{"compound": "amorphous In-Ga-Zn oxide (In:Ga:Zn = 2:3:1)", "system": "nearest metal to an H on metal at an O vacancy holding one H (charge -1; with two electrons trapped on metals)", "method": "LAK ΔSCF on r2SCAN geometries", "remark": "not checked against measurements; a learned potential made the glass; most sites are probably less stable than at charge +1", "scatter (1σ) of the core-level In 3d binding-energy shift (over 5 sites where that is In) [eV]": 0.31}
{"compound": "amorphous InGaZnO4", "system": "metal with a share of the trapped electrons at an O vacancy holding one H (charge -1; with two electrons trapped on metals)", "method": "HSE06 ΔSCF on r2SCAN geometries", "remark": "not checked against measurements; a learned potential made the glass; most sites may ionize in a larger cell; some sites aren't minima in HSE06; some sites include a lasting rearrangement of the glass; most sites are probably less stable than at charge +1", "scatter (1σ) of the core-level In 3d binding-energy shift (over 50 sites where that is In) [eV]": 0.36}
{"compound": "non-crystalline In–Ga–Zn oxide with [In]:[Ga]:[Zn] = 1:4:1", "system": "metal with a share of the trapped electrons at interstitial H (charge -1; with two electrons trapped on metals)", "method": "r2SCAN ΔSCF", "remark": "not checked against measurements; a learned potential made the glass; some sites may ionize in a larger cell; some sites aren't minima in HSE06; most sites include a lasting rearrangement of the glass; most sites are probably less stable than at charge +1", "scatter (1σ) of the core-level In 3d binding-energy shift (over 33 sites where that is In) [eV]": 0.26}